First-principles data

AlGdH₆ (No. 166) by PBEsol+U+SOC (remark: doubtful) → hole mass (harmonic mean over directions) 0.334 m_e
zinc telluride (No. 216), +3.6% shear deformation between [110] and [001] by DFT-PBEsol → hole mass (harmonic mean over directions) 0.195 m_e, energy relative to the unstrained cell 3.649 meV/atom, shear stress 1.162 GPa; vs observed: unstrained ZnTe (zincblende, F-43m): hole mass = 0.6 m_e
AlInPSb (No. 17) by DFT (r2SCAN) → hole mass (harmonic mean over directions) 0.177 m_e, shear modulus (Hill average) 32.89 GPa, Young's modulus (Hill average) 83.79 GPa, Poisson's ratio (Hill average) 0.274, Vickers hardness (empirical estimate) 4.967 GPa
Zn₃Hg₂MgTe₆ (No. 8) by DFT-PBEsol → hole mass (harmonic mean over directions) 0.128 m_e